According to r2SCAN, CuMn2Ge2 (space group Pmma) has a DOS within ~0.4 eV of E_F of 0.443 states/eV per atom, a near-E_F spin polarization of -9.41 % and a largest atomic spin magnetic moment of 3.086 Bohr magnetons. According to GAM, neutral Al on the Ni site (next to 6 Al and 3 Hf) in YHfNi2Al4 (space group Amm2) (32-atom simulation cell) has a DOS within ~0.4 eV of E_F of 0.436 states/eV per atom. According to vdW-DF-C09, an As-on-Al substitution in 211 MAX phase vanadium aluminum carbide (1 of 8 replaced) has a DOS within ~0.4 eV of E_F of 0.561 states/eV per atom. At the r2SCAN+SOC level, a neutral Ca vacancy (14-fold site) in Ca5Zn2Sb (space group Fmmm) (32-atom simulation cell) shows a DOS within ~0.4 eV of E_F of 0.799 states/eV per atom.